Calculated properties

According to r2SCAN+rVV10, the reaction OH* + HCOOH → O2CH* + H2O (surface group's replacement) on OH-terminated anatase TiO2(001) with 4.7 terminal OH groups per nm² (1.28 nm² surface cell) (remark: not checked against measurements; a higher saddle may lie on the way; the saddle covers only a later part of the step; the saddle covers only part of the step) has a reverse reaction barrier relative to the adsorbed product state of 0.03 eV.

At the HISS level, a Si₂Ge-back-bonded Ge dangling bond near the interface of SiO2 with strain-free Si0.5Ge0.5(001) (0.9 Å into the Si0.5Ge0.5 from interface 1, total charge 0, reaction: Ge-H → bare Ge + H in a nearby bond) (remark: one path at one site in one model; the products have a lower arrangement; the same calculation in HSE06 missed its lab check) shows a backward barrier of 0.39 eV and an energy difference between final and initial states, E_f − E_i of 2.07 eV.

At the HISS level, a Si DB backed by three C atoms near the 4H-SiC(11-20)/SiO2 interface (0.8 Å into the 4H-SiC from interface 1, total charge 0, reaction: Si-H + H2O → Si-OH + H2) (remark: one path at one site in one model; more than one step, with one saddle converged; the products have a lower arrangement; not checked against measurements) shows a backward barrier of 0.52 eV.

According to HISS, a regular Si-O bond near the HfO2/Si(001) interface (0.1 Å into the Si from interface 2, the lower (001) face of Si against HfO2, total charge 0, reaction: Si-O + H2 → Si-H + H-O) (remark: one path at one site in one model; the products have a lower arrangement; not checked against measurements) has a backward barrier of 0.83 eV and an energy difference between final and initial states, E_f − E_i of 1.67 eV.

At the rev-vdW-DF2//r2SCAN+rVV10 level, the reaction BH3(g) → BH2* + H* (dissociative adsorption) at two neighbouring rebonded atoms at a step's foot (bare Ge and bare Ge) on otherwise hydrogen-terminated Si(001) 2x1 surface with rebonded SB-type steps (4.73 nm² surface cell) (remark: r2SCAN+rVV10 missed its lab check on barriers; a higher saddle may lie on the way; the saddle covers only a later part of the step; the saddle covers only part of the step) shows a reverse activation barrier E_a(rev) of 0.46 eV.

According to RPBE//r2SCAN+rVV10, the reaction B-O-H* + InMe3 → B-O-InMe2* + CH4 (next cycle's ligand exchange; following O-H* + BCl3 → O-BCl2* + HCl and then O-BCl2* + H2O → O-BCl(OH)* + HCl and then O-BCl(OH)* + H2O → O-B(OH)2* + HCl; the grafted B is bonded to one O of the surface) on low-cristobalite SiO2(101) carrying 4.9 single (Q³) SiOH groups per 100 Å² (1.63 nm² supercell) (remark: r2SCAN+rVV10 missed its lab check on barriers; other bonds change too) has a reverse barrier height measured from the adsorbed product state of 1.60 eV.

At the HISS level, Si dangling bond with two Si and one O back bonds near the Si(001)/Al2O3 interface (0.6 Å into the Si from interface 1, the upper (001) face of Si against Al2O3, total charge 0, reaction: Si• + H2S → Si-SH + H) (remark: one path at one site in one model; the bonds that change differ from those named; the released atom ends up bonded, not free; only one step of a longer route, starting from an intermediate; not checked against measurements) shows a backward barrier of 0.35 eV.

At the RPBE//r2SCAN+rVV10 level, the etch step (*N)2(*NH)SiF + HCl(g) → (*N)(*NH)SiClF + *NH (HCl breaking the Si-N back bond (to *N)) on β-Si3N4(0001) at surface densities of 6.0 F nm⁻² and 6.0 NH nm⁻² (1.50 nm² surface cell) (remark: r2SCAN+rVV10 missed its lab check on barriers; a higher saddle may lie on the way; the saddle covers only a later part of the step; the saddle covers only part of the step) shows a backward barrier of 0.02 eV.

At the r2SCAN+rVV10 level, the etch step (*Si)2(*SiH)Si(NH2) + HCl(g) → (*Si)2(*SiH)SiCl + NH3(g) (HCl replacing NH2) on Si(100)-(2×1), with one NH2 and one H on each dimer, and every NH2 on the same side of the row (1.18 nm² cell) (remark: this method missed its lab check on barriers; a higher saddle may lie on the way; the saddle covers only a later part of the step; the saddle covers only part of the step) shows an activation energy of the reverse reaction starting from the adsorbed products of 0.48 eV.

According to HSE06, a Ge dangling bond (backed by three Si) near the interface of SiO2 on relaxed Si0.75Ge0.25(001) (0.5 Å into the Si0.75Ge0.25 from interface 2, total charge 0, reaction: Ge• + NH3 → Ge-NH2 + H) (remark: one path at one site in one model; the bonds that change differ from those named; the released atom ends up bonded, not free; an end point may not be fully relaxed; the products have a lower arrangement; not checked against measurements) has a backward barrier of 0.40 eV.

At the rev-vdW-DF2//r2SCAN+rVV10 level, the etch step *Hf + *OH + HCl(g) → *Hf-Cl + H2O(g) (HCl turning OH into H2O) on amorphous HfO2 surface with an OH density of 6.7 nm⁻² (1.19 nm² surface cell) (remark: not checked against measurements; a barrierless path may exist; a higher saddle may lie on the way; a lower path may exist; one patch of a glass that a learned potential made; the saddle covers only a later part of the step; the saddle covers only part of the step) shows an activation energy of the reverse reaction, measured from the adsorbed products of 0.07 eV.

At the r2SCAN+rVV10 level, the etch step *Ga + *OH + HBr(g) → *Ga-Br + H2O(g) (HBr turning OH into H2O) on hydroxylated β-Ga2O3(010), with 5.8 terminal OH and 5.8 bridging OH per nm² (1.37 nm² cell) (remark: not checked against measurements; a barrierless path may exist; a higher saddle may lie on the way; the saddle covers only a later part of the step; the saddle covers only part of the step) shows an activation energy of the reverse reaction starting from the adsorbed products of 0.60 eV.